Computed values

- rhombohedral Sb₂Te₃, Co at an interstitial site: hybrid DFT (HSE06) (remark: this charge state isn't settled) distance from the Co atom to its nearest neighbour, Te (charge +1) 2.83 Å
- BiSbTe₃ (P2/m), Co at the Sb position, an ordered alloy: DD-RSH-CAM (remark: this charge state isn't settled) distance from the Co atom to its nearest neighbour, Te (charge -1) 2.84 Å, displacement of the Co atom from the lattice site (charge -1) 0.08 Å